First-principles data

With HSE06 (partly with r²SCAN force constants) + T-matrix and Boltzmann transport, we obtain for Mg at an interstitial site in cubic diamond (C) (charge -2, no free-carrier scattering) (remark: the same calculation in r2SCAN missed its lab check on dopants that give free carriers; rough, as it's largely extrapolated to long waves; from a small supercell, whose images affect the defect strongly) a 300 K lattice thermal conductivity at a defect density of 1E21 cm-3 of 174 W/(m·K). Calculations on Na at the C position in 4H-SiC (4H polytype, hexagonal (h) C site, charge +2, 1 unpaired electron, Na relaxed off the site, like an interstitial beside a vacancy, no free-carrier scattering, averaged over directions) with PBEsol (partly with r²SCAN force constants) + T-matrix and Boltzmann transport (remark: the same calculation in r2SCAN missed its lab check on dopants that give free carriers; the defect's scattering is probably a little low; leaves out scattering by the defect's spin or reorientation; may not be converged in the phonon mesh; from a small supercell, whose images affect the defect strongly; rough, as a distortion around the defect is nearly unstable; sensitive to a small gap between the defect's levels) yield a 300 K lattice thermal conductivity at a defect density of 1E17 cm-3 of 422 W/(m·K), a κL at 300 K with 1 × 10¹⁸ defects/cm³ of 401 W/(m·K), a phonon thermal conductivity at 300 K and a defect density of 1 × 10¹⁹ cm⁻³ of 302 W/(m·K) and a phonon thermal conductivity at 300 K and a defect density of 1 × 10²⁰ cm⁻³ of 133 W/(m·K). With HSE06 (partly with r²SCAN force constants) + T-matrix and Boltzmann transport, we obtain for Cr on Al's site in zinc-blende AlAs (F-43m) (charge -1, 4 unpaired electrons, no free-carrier scattering, 1e20 defects/cm³) (remark: the same calculation in r2SCAN missed its lab check on dopants that give free carriers; the defect's scattering is probably a little low; leaves out scattering by the defect's spin or reorientation; from a small supercell, whose images affect the defect strongly; the force constants are rough) a lattice thermal conductivity at 300 K with a boundary scattering length of 20 nm of 6.46 W/(m·K), a lattice thermal conductivity at 300 K with a boundary scattering length of 100 nm of 11.9 W/(m·K) and a lattice thermal conductivity at 300 K with a boundary scattering length of 1000 nm of 16.9 W/(m·K). Calculations on Sb at the Zn position in sphalerite ZnTe (charge +1, no free-carrier scattering, 1e20 defects/cm³) with PBEsol (partly with r²SCAN force constants) + T-matrix and Boltzmann transport (remark: the same calculation in r2SCAN missed its lab check on dopants that give free carriers; from a small supercell, whose images affect the defect strongly) yield a phonon thermal conductivity at 300 K with the defect's mass mismatch but unchanged force constants of 18.8 W/(m·K).